Simulation summary

Crystal; Space group; experiment; Functional; Remark; Energy of formation [eV per atom]
copper(II) diselenite; C2/c; -; r2SCAN+D3(BJ); not the ground state; -0.78
iron diantimonide; I4/mcm; FeSb2 (Pnnm): formation enthalpy = -15.1 kJ/mol (298 K); MACE-MPA-0 (machine-learned potential); -; 0.16
Zr₆NiIn₂; P6̄2m; -; PET-OMat-S (machine-learned potential); -; -0.27
NbNO; I41md; -; HSE06; doubtful: it includes the strain energy of another functional's geometry; -1.76
Ca₄Cu₄SbAs₃; I4mm; -; LDA; -; -0.76
Ba₂MgInAu₄Zn₄; C2/m; -; r2SCAN+rVV10; -; -0.49
Nb₂V₃Al; R3̄m; -; r2SCAN+SOC; -; -0.16
SrGa₂Te₄; I422; -; r2SCAN+D3(BJ); -; -0.87
LiZn₂GaO₄; I4̄2m; -; PBEsol; -; -1.76
Ta2CrRu; P4/mmm; -; r²SCAN; -; -0.29
BeCu2SiS4; I-42m; -; PBEsol; -; -0.63
Ba₂SnF₆; Immm; -; r2SCAN+rVV10; -; -3.57
LaV₂CoIr; Cmcm; -; PBEsol; -; -0.26
lithium indium sulfide; P3̄m1; -; r²SCAN; -; -1.09
LiAlSiO₄; I4̄; LiAlSiO4 (β-eucryptite): formation enthalpy = -2115 kJ/mol (298 K); PBEsol; -; -2.84
Nb₃W₅; Im3̄m; -; HSE06; -; -0.05
B₃N₂P; I4̄m2; -; PBEsol+D3(BJ); doubtful: it includes the strain energy of another functional's geometry; -0.64
CdSnGeZnO₄; Pm; -; SCAN+rVV10; -; -1.32
WCu₅; Cmmm; -; r2SCAN+SOC; -; 0.34
RbAg₃TeSe; P3m1; -; HSE06; -; -0.50
CaRu₂Al₃; P4/mmm; -; LDA; -; -0.50
Ir₂MnAl; P4/mmm; -; HSE06; -; -0.81
MgCdSi₂P₄; I4̄; -; LDA; doubtful: it includes the strain energy of another functional's geometry; -0.32
TiRe; Pm-3m; -; AM05; -; -0.38
MgAg₂SiSSe₃; Cm; -; PBEsol; -; -0.51
TaNbWMo; P4mm; -; LDA; -; -0.13
Ga3P2As; Imm2; -; PBEsol; -; -0.37
MgScGa₂; P4/mmm; -; AM05; -; -0.49
MgZn₄Se₅; R3m; -; LDA; doubtful: it includes the strain energy of another functional's geometry; -0.70
RbCdIrI₃BrCl₂; P1; -; PBEsol; -; -0.90
Ti₃Si; Pm3̄m; -; RPA@r2SCAN; -; -0.38
GaAl₂As₂Sb; P3m1; -; HSE06; -; -0.43